DFT results

Crystal & Theory & Result \\
\hline
LaOF (100) on a CdSiAs2 (101) substrate & r2SCAN+rVV10 with HSE06 band edges & valence band discontinuity ΔEv (positive if higher in LaOF) -2.39 eV; conduction band discontinuity ΔEc (positive if higher in LaOF) 2.55 eV \\
BaAu2P4 (111) on a Ta3N5 (001) substrate & r2SCAN+rVV10 with HSE06 band edges & valence band discontinuity ΔEv (positive if higher in BaAu2P4) 1.26 eV; conduction band discontinuity ΔEc (positive if higher in BaAu2P4) -0.208 eV \\